* CaNiF$_6$ [R$\bar{3}$, No. 148]: DFT-r2SCAN crystal density 3.46 g/cm3, energy relative to the most stable decomposition products -95 meV atom⁻¹, cohesive energy E$_c$ 4.18 eV atom⁻¹
* TlGeCl$_7$ [P$\bar{3}$, No. 147]: vdW-DF-cx crystal density 3.02 g/cm3, energy relative to the most stable decomposition products 9 meV atom⁻¹
* WSi$_2$O$_7$ [P2, No. 3]: r²SCAN+rVV10 crystal density 3.89 g/cm3, cohesive energy E$_c$ 6.50 eV atom⁻¹
* Pt$_3$PbH [Pm$\bar{3}$m, No. 221]: r²SCAN+rVV10 crystal density 18.48 g/cm3, cohesive energy E$_c$ 4.68 eV atom⁻¹, density of states at the Fermi energy 1.126 per eV per atom
* LiCuO$_2$ [C2/m, No. 12]: r²SCAN+rVV10 crystal density 4.66 g/cm3, energy relative to the most stable decomposition products 30 meV atom⁻¹, cohesive energy E$_c$ 4.15 eV atom⁻¹
* MgGa$_2$Te$_4$ [R$\bar{3}$m, No. 166]: vdW-DF3-opt2 crystal density 5.21 g/cm3, density of states at the Fermi energy 0.038 per eV per atom
* ThClF$_3$ [Pnma, No. 62]: r²SCAN+rVV10 crystal density 6.85 g/cm3, cohesive energy E$_c$ 6.06 eV atom⁻¹
* MgF2 [Pa-3]: DFT-r2SCAN crystal density 3.44 g/cm3, energy relative to the most stable decomposition products 57 meV atom⁻¹, cohesive energy E$_c$ 4.93 eV atom⁻¹; vs observed: MgF2 (P42/mnm): cohesive energy 352 kcal/mol; MgF2 (tetragonal, P42/mnm): density 3.177 g/cm³ (single crystal, 298 K)
* TiS$_2$ [P6$_3$mc, No. 186]: r²SCAN+D4 crystal density 3.12 g/cm3; vs observed: TiS2 (P-3m1): density 3.21 g/cm³ (polycrystal)
* Ti$_3$Sn$_2$C$_2$ [P$\bar{3}$m1, No. 164]: DFT-PBE crystal density 6.30 g/cm3, energy relative to the most stable decomposition products 52 meV atom⁻¹, cohesive energy E$_c$ 6.04 eV atom⁻¹, density of states at the Fermi energy 0.21 per eV per atom
* GeSe [Cmc2$_1$, No. 36]: r²SCAN+D4 crystal density 5.20 g/cm3, energy relative to the most stable decomposition products 25 meV atom⁻¹; vs observed: GeSe (Pnma): density 5.6 g/cm³
* anatase TiO2 [I41/amd]: r²SCAN+rVV10 crystal density 3.91 g/cm3, energy relative to the most stable decomposition products 7 meV atom⁻¹, cohesive energy E$_c$ 6.91 eV atom⁻¹; vs observed: density 3.9 g/cm³ (anatase, specific gravity), cohesive energy 6.5625 eV per atom (anatase, 0 K)
* Mg$_2$TiTa$_3$O$_{12}$ [Cmm2, No. 35]: DFT-r2SCAN crystal density 6.81 g/cm3, energy relative to the most stable decomposition products 77 meV atom⁻¹, cohesive energy E$_c$ 6.68 eV atom⁻¹, density of states at the Fermi energy 0.23 per eV per atom
* NaTa(BO$_3$)$_2$ [R$\bar{3}$, No. 148]: DFT-r2SCAN crystal density 4.90 g/cm3, energy relative to the most stable decomposition products 16 meV atom⁻¹, cohesive energy E$_c$ 6.55 eV atom⁻¹
* SrGeO3 [Pm-3m]: DFT-r2SCAN crystal density 6.29 g/cm3, energy relative to the most stable decomposition products 84 meV atom⁻¹, cohesive energy E$_c$ 5.28 eV atom⁻¹; vs observed: SrGeO3 (triclinic, P-1): density 4.47 g/cm³ (direct density measurement)
* LuSbTe [P4/nmm]: r²SCAN+rVV10 crystal density 8.79 g/cm3, energy relative to the most stable decomposition products 6 meV atom⁻¹, cohesive energy E$_c$ 4.43 eV atom⁻¹, density of states at the Fermi energy 0.16 per eV per atom
* SmCdSn [P$\bar{6}$2m, No. 189]: DFT-r2SCAN crystal density 8.07 g/cm3, energy relative to the most stable decomposition products 73 meV atom⁻¹, density of states at the Fermi energy 0.74 per eV per atom
* K$_3$VO$_4$ [Pnma, No. 62]: DFT-r2SCAN crystal density 2.66 g/cm3, energy relative to the most stable decomposition products -148 meV atom⁻¹, cohesive energy E$_c$ 4.70 eV atom⁻¹
* YNb$_9$ [P4/nmm, No. 129]: DFT-PBE crystal density 7.92 g/cm3, energy relative to the most stable decomposition products 46 meV atom⁻¹, cohesive energy E$_c$ 6.66 eV atom⁻¹, density of states at the Fermi energy 1.52 per eV per atom
* ordered Cs$_{0.5}$Rb$_{0.5}$H [Fm$\bar{3}$m, No. 225]: r²SCAN+rVV10 crystal density 3.73 g/cm3, energy relative to the most stable decomposition products 22 meV atom⁻¹, cohesive energy E$_c$ 1.83 eV atom⁻¹
* CaPd$_6$Sn [Fm$\bar{3}$m, No. 225]: DFT-r2SCAN crystal density 10.10 g/cm3, cohesive energy E$_c$ 4.27 eV atom⁻¹, density of states at the Fermi energy 0.598 per eV per atom
* K$_3$FeO$_4$ [Fmm2, No. 42]: r²SCAN+U crystal density 2.87 g/cm3
* BeGa$_2$O$_4$ [P2$_1$/m, No. 11]: DFT-r2SCAN crystal density 4.49 g/cm3, energy relative to the most stable decomposition products 55 meV atom⁻¹, cohesive energy E$_c$ 5.26 eV atom⁻¹
* Y2GeBr2 [R-3m]: r²SCAN+rVV10 crystal density 4.74 g/cm3, energy relative to the most stable decomposition products -77 meV atom⁻¹, cohesive energy E$_c$ 4.84 eV atom⁻¹